First-principles data

r²SCAN+U+rVV10 predicts that Sr2CuO2IBr in I4mm has a distance to the convex hull of 3 meV atom⁻¹, a calculated density of 5.34 g cm⁻³ and a ΔH_f (incl. SOC) of -2.128 eV per atom.
r²SCAN + spin-orbit coupling gives C6H5O2N in P-1 a spin-orbit-induced spin splitting in the valence band of 0.00 meV, an α (VB spin splitting) of 0.00 eV Å, a spin splitting Δ_CB of 0.00 meV and a conduction-band spin-splitting constant α of 0.00 eV Å.